{"formula": "Ta3NbRe2", "sg": "P4/mmm", "xc": "vdW-DF-cx", "formation enthalpy [eV/atom]": -0.31}
{"formula": "La2AsS", "sg": "P4/mmm", "xc": "PBEsol", "formation enthalpy [eV/atom]": -1.91}
{"formula": "ScPS2Se2", "sg": "C2", "xc": "r²SCAN+D3(BJ)", "formation enthalpy [eV/atom]": -0.94}
{"formula": "MoW5", "sg": "C2/m", "xc": "PET-OMat-S (machine-learned potential)", "formation enthalpy [eV/atom]": 0.00}
{"formula": "T′-La2CuO4", "sg": "I4/mmm", "xc": "BEEF-vdW", "formation enthalpy [eV/atom]": -2.72}
{"formula": "Ba2CaWO6", "sg": "I4/m", "xc": "LDA", "formation enthalpy [eV/atom]": -3.18}
{"formula": "Li3N", "sg": "Pm-3m", "xc": "rev-vdW-DF2", "formation enthalpy [eV/atom]": -0.47, "observed": "Li3N (P6/mmm): formation enthalpy = -164 kJ/mol, or -0.425 eV/atom"}
{"formula": "MgCuF4", "sg": "P21/c", "xc": "PBEsol", "formation enthalpy [eV/atom]": -2.49}
{"formula": "RbLi2ScAs2", "sg": "P-3m1", "xc": "AM05", "formation enthalpy [eV/atom]": -0.78}
{"formula": "Zr4CN3", "sg": "Pm", "xc": "HSE06", "formation enthalpy [eV/atom]": -1.29}
{"formula": "InGa2P2As", "sg": "I-4m2", "xc": "BEEF-vdW", "formation enthalpy [eV/atom]": -0.31}
{"formula": "MgNb2Rh3", "sg": "P4/mmm", "xc": "PET-OMat-S (machine-learned potential)", "formation enthalpy [eV/atom]": -0.44}
{"formula": "Hf2VC", "sg": "P63/mmc", "xc": "HSE06", "formation enthalpy [eV/atom]": -0.39}
{"formula": "Sn4SSe7", "sg": "P3m1", "xc": "r²SCAN+rVV10", "formation enthalpy [eV/atom]": -0.45}
{"formula": "Ag5Sn", "sg": "R32", "xc": "r2SCAN", "formation enthalpy [eV/atom]": 0.01}
{"formula": "LiTi2Ir3", "sg": "P4/mmm", "xc": "vdW-DF3-opt2", "formation enthalpy [eV/atom]": -0.76}
{"formula": "Ta3NbW2", "sg": "P4/mmm", "xc": "r2SCAN", "formation enthalpy [eV/atom]": -0.06}
{"formula": "AgInSnTe4", "sg": "I-4", "xc": "LDA", "formation enthalpy [eV/atom]": -0.16}
{"formula": "YCo2NiB", "sg": "P4/mmm", "xc": "BLYP", "formation enthalpy [eV/atom]": -0.39}
{"formula": "ZnSnP2", "sg": "R3m", "xc": "HSE06", "formation enthalpy [eV/atom]": -0.20, "observed": "ZnSnP2 (I-42d): formation enthalpy = -86.6 kJ/mol"}
{"formula": "CsRbAgSb", "sg": "Ama2", "xc": "rSCAN", "remark": "doubtful: it includes the strain energy of another functional's geometry", "formation enthalpy [eV/atom]": -0.45}
{"formula": "Al5BiAs2Se3", "sg": "Pmm2", "xc": "r2SCAN", "formation enthalpy [eV/atom]": -0.64}
{"formula": "TiWPtAl3", "sg": "Amm2", "xc": "GAM", "formation enthalpy [eV/atom]": -0.36}
{"formula": "LaSc2In3N6", "sg": "P3m1", "xc": "PBEsol", "formation enthalpy [eV/atom]": -0.76}